| Crystal | Space group | Method | Shortest Ni nearest-neighbour distance [angstrom] | Longest Ni–neighbour distance in the first coordination sphere [angstrom] |
|---|---|---|---|---|
| FeCoPdNi | P2/m | DFT-PBEsol | 2.535 | 2.611 |
| monoclinic Co$_{3}$NiAl$_{2}$ | Cm | DFT (r2SCAN) | 2.460 | 2.668 |